diamond cubic Si, complex formed by substitutional antimony and substitutional zinc (Sb_Si–Zn_Si), charge 0, spin 1/2, about Cs symmetry, nucleus: Si with 1 Zn at 2.32 Å and 3 Si at 2.33 to 2.34 Å, 4.01 Å from the atom with the most spin by HSE (remark: probably depends on the cell's size) → ∫(ρ↑ − ρ↓) dV over the atom's Voronoi cell 0.005 electrons, site-projected net spin of s character (PAW sphere) -0.001 electrons, p-orbital spin population in the atom's PAW sphere 0.001 electrons, d contribution to the site's PAW-sphere spin magnetisation 0.002 electrons
4H-SiC, complex formed by substitutional fluorine on the carbon site and a vacancy on the silicon sublattice (F_C–V_Si), 4H polytype, charge -2, spin 1/2, on the hexagonal site of Si and the quasi-cubic site of C, about C1 symmetry, nucleus: Si with 4 C at 1.83 to 1.91 Å, 1.83 Å from the atom with the most spin by r2SCAN on HSE06 geometries → ∫(ρ↑ − ρ↓) dV over the atom's Voronoi cell 0.003 electrons
monoclinic HfO2, substitutional scandium on the hafnium site (Sc_Hf), charge 0, spin 1/2, about C1 symmetry, nucleus: Hf with 7 O at 2.04 to 2.23 Å, 2.23 Å from the atom with the most spin by HSE (remark: a lower, rearranged state exists) → ∫(ρ↑ − ρ↓) dV over the atom's Voronoi cell -0.012 electrons, p-orbital spin population in the atom's PAW sphere -0.001 electrons, d contribution to the site's PAW-sphere spin magnetisation -0.011 electrons